Simulation summary

We ran r2SCAN on TlKH2F4 (space group I422, No. 97) and found that its lowest zone-centre optic mode frequency (negative when imaginary) is 57.11 cm-1.

When WPd2Ag (space group P4/mmm) (+0.75% biaxial strain in the (001) plane) is calculated with MACE-MPA-0 (machine-learned potential), the lowest zone-centre optic mode frequency (negative when imaginary) is 79.27 cm-1.

We ran LDA on CuSiAsTe (space group R3m, No. 160) and found that its lowest zone-centre optic mode frequency (negative when imaginary) is 52.09 cm-1.

We ran PBEsol on PtS (space group P42/mmc, No. 131) (+0.75% shear deformation between [110] and [001]) and found that its lowest zone-centre optic mode frequency (negative when imaginary) is 107.8 cm-1.

When wurtzite InSb (space group P63mc) (-1.5% biaxial strain in the (0001) plane) is calculated with r2SCAN, the lowest zone-centre optic mode frequency (negative when imaginary) is 30.13 cm-1, the mean κ_lat (T = 300 K) is 13.16 W/m·K, the phonon thermal conductivity perpendicular to the c-axis at room temperature is 12.95 W/m·K, the κph ∥ c at room temperature is 13.58 W/m·K and the orientation-averaged phonon thermal conductivity at room temperature for isotopically pure material is 13.22 W/m·K. Experiment gives InSb (F-43m) a thermal conductivity of 18 W/(m K) (1e+17 carriers per cm³, 273 K, n-type). Experiment gives unstrained InSb (F-43m) a thermal conductivity of 0.17 W/(cm K), or 17 W/(m K) (273 K) and a thermal conductivity of 0.18 W/(cm K) (300 K).

We ran PET-OMat-S (machine-learned potential) on Sn3Cd5Se8 (space group R-3m, No. 166) ((0001)-plane biaxial strain: -3%) and found that its lowest zone-centre optic mode frequency (negative when imaginary) is 16.41 cm-1.

When PdV2 (space group P4/nmm, No. 129) (under 2 GPa) is calculated with r2SCAN, the lowest zone-centre optic mode frequency (negative when imaginary) is 86.25 cm-1.

We ran HSE12s on Co3Ge (space group Pm-3m) and found that its lowest zone-centre optic mode frequency (negative when imaginary) is 164.1 cm-1.